DFT results

| Crystal | Symmetry | Case | measured | Method | Remark | Result |
|---|---|---|---|---|---|---|
| geikielite (MgTiO₃) | R3̄ | -3% uniaxial strain along [0001] | unstrained MgTiO3 (R-3): band gap 3.7 eV (298 K) | HSE06 hybrid DFT | - | calculated band gap 5.2 eV |
| La2Se3 | P21/m | - | La2Se3 (cubic, I-43d): density 6.15 g/cm³ (theoretical density) | DFT (PBEsol) | - | ρ 5.422 g/cc; mean nearest-neighbor separation 2.963 Å; cell length a 8.002 Å; unit-cell parameter b 4.424 Å; c-axis lattice parameter 8.948 Å; lattice parameter β (conventional cell) 95.63 degrees |
| Ti6PdSn | Pm-3 | - | - | r2SCAN meta-GGA | - | electron-phonon coupling constant λ 0.660; electron mean free path λ (300 K) 1.603 nm |
| KLaSe2 | R-3m | - | - | MS2 | - | volume 32 Å³/atom |
| tetragonal Rh-Ni compound Rh₄Ni | I4/m | - | - | DFT (PBEsol) | - | stiffness matrix element C33 416.0 GPa; stiffness matrix element C44 187.9 GPa; Poisson's ratio (Voigt–Reuss–Hill average) 0.277; polycrystalline P-wave velocity 6.308 km/s; polycrystalline shear wave velocity 3.506 km/s; Debye temperature from elastic constants 495.1 K |
| monoclinic cesium sodium indium iodide (Cs₂NaInI₄) | P2/m | - | - | rSCAN | doubtful: it includes the strain energy of another functional's geometry | enthalpy of formation -1.4 eV/atom |
| Ga4NP2As | Pmm2 | - | - | HSE06 hybrid DFT | without LO-TO splitting | highest optical phonon frequency at Γ 479 cm^-1 |
| Ag3Al | Pm-3m | on the lattice of Ag3In | - | LDA (VWN) | - | average DOS within approximately ±0.2 eV of the Fermi level 0.330 states/eV per atom; average Fermi velocity 10.99 10⁵ m/s |